Calculated properties

| Formula | Symmetry | System | Theory | Cell parameter a [Å] | b-axis lattice constant [Å] | Length of lattice vector c [Å] | Density [g cm⁻³] | Average distance from each atom to its closest neighbor [Å] | Shortest bond length from Cd to its first coordination sphere [Å] |
|---|---|---|---|---|---|---|---|---|---|
| Pb$_4$CdTe$_5$ | C2/m | at 4.5 GPa | DFT-HSE06 | 14.63 | 4.424 | 10.80 | 8.601 | 3.075 | 2.994 |